Simulation summary

Within hybrid DFT (HSE06), SrNiSeO6 (P312, No. 149) (remark: doubtful) is found to have a hole effective mass (harmonic mean over directions) of 3.451 mₑ.
LiTlTiF6 (P312, No. 149) was studied in RS-DDH, where its calculated band gap equals 6.81 eV.
Within DFT-PBEsol, MgBiO3 (R-3, No. 148) is found to have a ΘD (elastic) of 430.5 K.
FrAgCuPo2 (I-4m2, No. 119) was studied in hybrid DFT (HSE06), where its calculated band gap equals 0.00 eV.
Cr2Ta2C3 (C2/m) (+3% biaxial strain in the (010) plane) was studied in DFT (r2SCAN), where its lowest zone-center optical phonon frequency (negative if imaginary) equals 114.0 cm⁻¹.
Within DFT (r2SCAN), ordered Cs0.25Rb0.75Cl2 (Cm, No. 8) (in the CsRb3Br8 lattice) (remark: without LO-TO splitting) is found to have a maximum zone-center phonon frequency (no LO-TO splitting) of 321 cm⁻¹.
Within DFT (r2SCAN), In3AlAsSb3 (P3m1) is found to have a mean density of states in a window of roughly ±0.2 eV centred on EF of 0.025 states/eV per atom.
Within DFT (r2SCAN), In4BN2Sb3 (R3m) is found to have an enthalpy of formation of 0.10 eV atom⁻¹.
Within DFT-PBEsol, NaAlAsH (P6_3mc, No. 186) (uniaxial strain ∥ [11-20]: +1%) is found to have a lowest zone-center optical phonon frequency (negative if imaginary) of 57.83 cm⁻¹, an average high-frequency dielectric constant of 6.700 and a n∞ (orientational average) of 2.588.
Ti2WNi (Fm-3m) (+1% uniaxial strain along [001]) was studied in LDA (VWN), where its mean density of states in a window of roughly ±0.2 eV centred on EF equals 0.520 states/eV per atom and its Fermi velocity averaged over the Fermi surface equals 3.034 10⁵ m/s.
Co2Ni3Ag (P4/mmm, No. 123) was studied in DFT-PBEsol, where its lowest zone-center optical phonon frequency (negative if imaginary) equals 89.86 cm⁻¹.
Cs2K2BeAs2 (R-3m, No. 166) was studied in HISS, where its c33 equals 34.13 GPa, its c44 equals 1.40 GPa and its polycrystalline Poisson's ratio ν (Hill average) equals 0.380.